fluorinated monoclinic HfO2(-111), with 18.3 F per nm², reaction Hf(CF3COO)3* + F* + CF3COOH(g) → Hf(CF3COO)4* + HF(g) at a top Hf atom (originally bonded to 6 F; already out on the surface, 6.3 Å from its lattice site), in a rebuilt form of the surface, 1.31 nm² cell by HSE06-D3(BJ)//r2SCAN+rVV10 (remark: not checked against measurements; crowded by its periodic images; includes a rearrangement of the surface; the surface has many rebuilt forms, and lower ones may exist; the surface is metastable, as it has a lower form) → reaction energy of the ligand's uptake -0.36 eV
α-AlF3(01-12) at its sixfold site, reaction Al* + 3 F* + H2(g) → Al vacancy + AlHF2(g) + HF(g) at a top Al atom (originally bonded to 6 F), 1.92 nm² cell by ωB97M-V//r2SCAN+rVV10 (remark: r2SCAN+rVV10 missed its lab check on which materials etch) → overall energy of reaction per atom etched 7.03 eV
a-InGaZnO4 at a low density of 5.24 g/cm³, O atom (neighbours Ga at 1.86 Å (which has 4 O), Ga at 1.86 Å (4 O), Ga at 1.88 Å (4 O)), melt-quench model no. 7, without defects, 1 eV smearing, energy calibration from the experimental ZnO peak position by LAK with a full core hole on r2SCAN geometries (remark: such values missed their lab check; a learned potential made the glass) → photon energy at which the O K-edge absorption cross section first reaches 0.25 Mb 533.09 eV, O K-edge XAS centroid (528–548 eV) 539.01 eV, photon energy at the only peak of the oxygen K-edge X-ray absorption spectrum 535.8 eV
alpha-Al2O3, O-site C (CO), charge state 0, 2 unpaired spins, defect concentration 1e20 cm⁻³ by r2SCAN + T-matrix and Boltzmann transport (remark: this method missed its lab check; leaves out scattering by the defect's spin or reorientation) → lattice thermal conductivity perpendicular to the c axis at 300 K 36.6 W/m-K, κ_L ∥ c at 300 K 37.9 W/m-K
amorphous In-Ga oxide (In:Ga = 1:2), O atom (bonded to 3 In and 1 Ga at 1.99 to 2.16 Å), defect-free, quenched sample 6 by r²SCAN (remark: such values missed their lab check; a learned potential made the glass) → oxygen-17 quadrupolar coupling C_Q 2.74 MHz, η_Q 0.60
Ru(10-10) at a terrace loading of 9.8 F/nm², etch step *RuO2 + *F → RuO2F(g) (the Ru is an adatom, and takes F from the terrace), 0.92 nm² surface cell by RPBE//r2SCAN+rVV10 (remark: not checked against measurements; its electronic state is in doubt; r2SCAN+rVV10's magnetism here may be an artefact; the open-shell product is less sure) → highest overall barrier between any state and a later state, with the desorption step counted 1.98 eV
Si0.5Ge0.5 grown pseudomorphically on Si(001), Ge atom (bonded to 1 Si at 2.42 Å and 2 Ge at 2.48 to 2.53 Å; 2.0 Å from the defect's centre; 1.8 Å into the Si0.5Ge0.5 from the interface) at a Si vacancy (charge -2; 0.7 Å into the Si0.5Ge0.5 from the interface) in a stack by PBEsol ΔSCF on HSE06 geometries (remark: atoms' shifts narrowly missed their lab check; one small model of the interface; not converged with the cell's size) → Ge 2p core-level shift (CLS) referenced to the same atom in the defect-free cell -0.89 eV, Ge 2p binding-energy shift excluding final-state screening, vs. the same atom with no defect -0.79 eV
hydroxylated anatase TiO2 (001) facet with 4.7 singly coordinated OH groups per nm², C atom (in C3H6O; bonded to O and 2 C, and to O of the surface) of reacted acetone (turned into C3H7O2 (with OH from the slab, on Ti)), adsorbed at an areal density of 0.78/nm² by PBEsol ΔSCF on r2SCAN+rVV10 geometries (remark: not checked against measurements; the real surface's full reconstruction is left out; other products may be lower) → core-level C 1s binding-energy shift (relative to C bonded to O and 2 C in gaseous acetone) -0.23 eV
amorphous Ga-Zn-O with Ga:Zn = 1:1, O atom (bonded to 2 Ga and 2 Zn; to 2 Ga and 1 Zn without the defect; 3.93 Å from the defect) at interstitial H (charge +1; as a hydroxyl; nearest metals Ga at 2.4 Å, Ga at 2.4 Å, Zn at 2.5 Å, Zn at 2.6 Å and Zn at 2.9 Å) by r²SCAN (remark: not checked against measurements; a learned potential made the glass; without the cell's charged background, about 0.2 eV higher per unit of positive charge; with the core hole its sign may differ) → O 1s XPS binding energy shift (initial-state approximation) referenced to the mean of all O sites in the defect-free film 0.86 eV, ΔE_B(O 1s, initial state) with respect to the same site in the defect-free cell 0.61 eV
diamond (111) face with all top-layer carbon atoms singly terminated by hydrogen, band of the umbrella of CH3 bonded to N (mixed with the antisymmetric deformation of CH3 bonded to N; 6 modes per cell) at the reacting site after the step C-H* + Hf(NMe2)4 → C-Hf(NMe2)3* + HNMe2, cell area 0.9 nm² by rev-vdW-DF2 (remark: not checked against measurements; the product may have lower forms) → surface-normal component of the infrared intensity per cell 0.1 km/mol
amorphous In-Ga-Zn oxide (In:Ga:Zn = 1:4:1), Ga atom (bonded to 5 O; to 4 O without the defect; 2.53 Å from the defect) at interstitial H (charge -1; as a hydroxyl; nearest metals Ga at 2.3 Å, Ga at 2.5 Å, Ga at 2.5 Å, Ga at 2.6 Å and Ga at 2.7 Å) by r²SCAN (remark: such values missed their lab check; a learned potential made the glass; it may ionize in a larger cell; metals trap two of the electrons, and in HSE06 such forms are almost never as stable as charge +1) → ⁷¹Ga NMR quadrupolar coupling parameter C_Q -31.2 MHz, η_Q 0.87
HfO2 (Pca21), Al on Hf's site, net spin 2 μB at charge +1 and 1 μB at charge 0 by r²SCAN (remark: the same atoms are lower as another defect; one charge would lose its carrier to a band; such values missed their lab check) → effective vibrational energy ħΩ of the charge +1 state along the +1/0 configuration coordinate 21 meV, E(q = 0, R_eq of q = +1) − E(q = 0, R_eq of q = 0) 0.96 eV, S (q = 0, from the q = +1 geometry) 25, effective vibrational energy ħΩ of the charge 0 state along the +1/0 configuration coordinate 31 meV, 0 K emission peak width (FWHM) for capture of a CBM electron by the +1 charge state 0.53 eV
B1 MgO with 1 substitutional Cd on the Mg sublattice per 16-formula-unit supercell, stress-free Im-3m cell, pseudocubic lattice parameters ordered a ≤ b ≤ c by PBEsol on r2SCAN+rVV10 geometries (remark: not checked against measurements) → average Born effective charge of Mg along the a axis 1.99 e, bb component of the Born effective charge tensor averaged over Mg sites 1.99 e, site-averaged BEC of Mg along c 1.99 e, average Born effective charge of Cd along the a axis 2.11 e, bb component of the Born effective charge tensor averaged over Cd sites 2.11 e, site-averaged BEC of Cd along c 2.11 e
H-terminated Ge(100)-(2×1) (one H per dimer atom), etch step (*Ge)2(*GeH)Ge• + CHF3(g) → (*Ge)2(*GeH)GeF + CHF2(g) (the dangling bond taking F from CHF3), 1.28 nm² surface cell by transition-state theory on rev-vdW-DF2//r2SCAN+rVV10 (remark: r2SCAN+rVV10 missed its lab check on barriers; semilocal DFT tends to lower or remove radicals' barriers) → log₁₀[r(1 Torr, 25 °C)/s⁻¹] for reaction from the gas phase (r per free site) -14.4, log₁₀[r(1 Torr, 250 °C)/s⁻¹] for reaction from the gas phase (r per free site) -6.7, log₁₀[r(1 Torr, 600 °C)/s⁻¹] for reaction from the gas phase (r per free site) -2.4, log₁₀[k(25 °C)/s⁻¹] for reaction from the adsorbed complex -6.6, log₁₀[k(250 °C)/s⁻¹] for reaction from the adsorbed complex 1.9
β-Si3N4(0001) with 6.0 NH2 and 6.0 NH per nm², band of the antisymmetric Si-N stretch of NH bonded to two Si (the higher in wavenumber of 2 such; one mode per cell) at the reacting site after the step N-H* + Si(nPr)Cl3 → N-Si(nPr)Cl2* + HCl, 1.5 nm² cell by GGA-PBEsol (remark: not checked against measurements; the product may have lower forms; rough, from few k-points) → sum of the two in-plane components of the infrared intensity per cell 46 km/mol
near-interface Ga_As in an Al2O3/GaAs(001) stack with an As-terminated GaAs surface, 6.5 Å into the GaAs from interface 2, the lower As-terminated (001) face of GaAs against Al2O3, at a site bonded to 4 Ga, Fermi level at the VBM of GaAs, against α-Ga and grey As by HSE (remark: one site in one model; a hybrid's energy for a metal is a doubtful reference; not checked against measurements) → formation energy for a defect charge of -1 2.89 eV, formation energy for a defect charge of -2 3.69 eV
elementary step CH2CHNCCH2* → CH2CNCCH2* + H* at the Co/Si-terminated (110) surface of CoSi2 by r2SCAN+rVV10//rev-vdW-DF2 (remark: not checked against measurements; the surface itself rearranges) → reaction energy relative to isolated adsorbed species, without coadsorbate interactions 0.08 eV
amorphous In-Ga-Zn oxide (In:Ga:Zn = 1:3:2), Ga atom (with a share of the trapped electrons; neighbours O at 1.84, 1.89 and 1.90 Å; nearest metal Ga at 2.50 Å; 1.58 Å from the defect) at an O vacancy with one H 2.2 Å away (charge -1; as H on metal; the missing O was bonded to 3 Ga; the metals nearest to the vacant site are Ga at 1.6 Å, Ga at 1.6 Å, Ga at 2.5 Å, Ga at 3.2 Å and Ga at 3.3 Å) by r²SCAN (remark: not checked against measurements; a learned potential made the glass; metals trap two of the electrons, and in HSE06 such forms are almost never as stable as charge +1; without the cell's charged background, about 0.2 eV higher per unit of positive charge; with the core hole its sign may differ) → Ga 1s XPS binding energy shift (initial-state approximation) referenced to the mean of all Ga sites in the defect-free film -0.01 eV, ΔE_B(Ga 1s, initial state) with respect to the same site in the defect-free cell 0.01 eV
amorphous In-Ga-O with In:Ga = 1:5, O atom (bonded to 3 Ga; 2.84 Å from the defect) at interstitial H (charge -1; as H on metal; nearest metals Ga at 1.5 Å, Ga at 2.7 Å, Ga at 2.9 Å, In at 3.2 Å and Ga at 3.3 Å) by r²SCAN (remark: not checked against measurements; a learned potential made the glass; usually not the lowest form at this charge; includes a lasting rearrangement of the glass; without the cell's charged background, about 0.2 eV higher per unit of positive charge; with the core hole its sign may differ) → O 1s XPS binding energy shift (initial-state approximation) referenced to the mean of all O sites in the defect-free film 0.00 eV, ΔE_B(O 1s, initial state) with respect to the same site in the defect-free cell -0.10 eV
(2×1) Si0.5Ge0.5(100) with one hydrogen atom chemisorbed on each atom of the surface dimers, etch step (*Si)SiH3 → *SiH + SiH2(g) (SiH2 leaving; once the site has reacted with 2 H2), at the Si coordinated before reaction to three H (1.48, 1.48, 1.49 Å) and one Si (2.35 Å), the 1.48 Å and 2.35 Å bonds breaking, 1.22 nm² cell by HSE06-D3(BJ)//r2SCAN+rVV10 with a ωB97M-V cluster correction (remark: r2SCAN+rVV10 missed its lab check on desorption; may include the relief of strain in an etched pit; one random arrangement of the alloy) → reaction energy for infinitely separated products 2.54 eV
boundary diffusion of H along the Σ5 (001) TGB in face-centered cubic Ir by r²SCAN (remark: this method missed its lab check) → interstitial H E_m ∥ [310] 0.48 eV, interstitial H E_m ∥ [-130] 0.48 eV
bare α-quartz SiO2(0001), closed by siloxane bridges, etch step (*O)2SiF2 + H2O(g) → (*O)SiF2(OH) + *OH (H2O breaking the Si-O back bond; once the site has reacted with 2 HF), 1.44 nm² cell by RPBE//r2SCAN+rVV10 (remark: r2SCAN+rVV10 missed its lab check on barriers) → activation barrier relative to the adsorbed state 1.28 eV, saddle-point energy relative to the separated reactants 1.30 eV, transition-state energy relative to the final state, E_TS − E_FS 1.12 eV
Ti adatom on a free-standing 1H-MoTe2 monolayer containing a single top-layer Te vacancy by RPBE on r2SCAN+rVV10 geometries (remark: the same calculation in r2SCAN+rVV10 missed its lab check) → E_bind at the most favourable binding site, free-atom reference, positive when bound 5.08 eV, saddle-point energy for permeation relative to the free atom -1.41 eV, energy relative to an adatom on the pristine sheet at its deepest site -3.64 eV, energy relative to an adatom on the pristine sheet at the transition state for passing through 0.03 eV
an SnS-type monolayer of SiSe, in a form that is relaxed from a start with the two planes slid opposite ways, and the metals close together between the chalcogens, on the polar form's lattice by r²SCAN (remark: not checked against measurements; the gap closes away from the polar form, so it's sensitive to the k-mesh; the gap closes, so it's sensitive to the k-mesh) → energy relative to the polar phase -431.59 meV per 4-atom cell
formation of [WO(C2H3O2)(OH)2(H2O)2] and H2O from [WO(OH)3(H2O)2] and C2H4O2 in aqueous solution, ligand, in any protonation state: acetate by ωB97M-V/SMD//B3LYP-D4 with no outer waters (remark: not checked against measurements, and ωB97M-V/SMD's mean absolute error on binding constants is 9.3 log units) → log_10 K (25 °C) 2.9, ΔG° of reaction at 25 °C -16.7 kJ/mol
amorphous In-Ga-O with In:Ga = 2:1, In atom (bonded to 6 O; 3.02 Å from the defect) at interstitial H (charge -1; as H on metal; nearest metals In at 1.8 Å, In at 1.9 Å, In at 2.9 Å, In at 3.0 Å and Ga at 3.7 Å) by r²SCAN (remark: not checked against measurements; a learned potential made the glass; usually not the lowest form at this charge; without the cell's charged background, about 0.2 eV higher per unit of positive charge; with the core hole its sign may differ) → In 1s XPS binding energy shift (initial-state approximation) referenced to the mean of all In sites in the defect-free film -0.68 eV, ΔE_B(In 1s, initial state) with respect to the same site in the defect-free cell -0.17 eV
bare GaN(10-10) surface, intact adsorbed HfCl4, adsorbed at an areal density of 1.01/nm² by r2SCAN on r2SCAN+rVV10 geometries → vacuum level with the adsorbate relative to that of the adsorbate-free surface 0.26 eV
step Cu(acac)2* → Cu(acac)* + acac* on the (001) face of θ-CuAl2 with Al termination, precovered by 2.7 CH3CH(CH2)CH3 adsorbates per nm², 1.83 nm² cell, acac: acetylacetonate by r2SCAN+rVV10//rev-vdW-DF2 (remark: the same calculation in rev-vdW-DF2 missed its lab check on clean surfaces' barriers; the surface itself rearranges; the layer rearranges into a higher form than its reference, and a lower one may exist; it may split as it lands; the search may have missed a lower arrangement of the layer) → barrier height from the adsorbed reactant to the transition state 0.48 eV
In-Ga-Zn oxide (amorphous, 3:2:1 metal atomic ratio), In atom (bonded to 6 O; 3.17 Å from the defect) at an O vacancy (charge 0; the missing O was bonded to 2 In, 1 Ga and 1 Zn; nearest metals Zn at 1.5 Å, Ga at 1.7 Å, In at 2.2 Å, In at 2.7 Å and In at 3.2 Å) by LAK on r2SCAN geometries (remark: such values missed their lab check, which had only other elements; a learned potential made the glass; the sign means little, as η is near 1) → ¹¹⁵In NQCC (C_Q) 275 MHz
anatase TiO2 with 2 Y for Ti and 1 W for Ti in 16 formula units, lowest arrangement found, stress-free, space group P1 by r2SCAN+rVV10 (remark: not checked against measurements) → maximum O displacement from the ideal position 0.68 Å
LiNbO3-type LiTaO3, Li-site Ag (AgLi) by DD-RSH-CAM (remark: a charge may not be stable) → 300 K emission peak width (FWHM) for capture of a CBM electron by the +1 charge state 0.77 eV
the reaction Al(N(CH3)2)3* → Al(N(CH3)2)2* + N(CH3)2* on Al/Sc-terminated Al3Sc(111) precovered with 5.4 I per nm², 2.03 nm² cell by harmonic transition-state theory on r2SCAN+rVV10//rev-vdW-DF2 (remark: the same calculation in rev-vdW-DF2 missed its lab check on clean surfaces' barriers; any barrier to entering the layer is left out; may be too fast, as any rise to the separated fragments isn't counted) → log10(reaction probability per collision from the gas) at 300 °C, site blocking by the layer ignored -7.4